First-principles data

At the r2SCAN level, the (111) surface of C15 Ir2Sr shows a workfunction of 2.41 eV.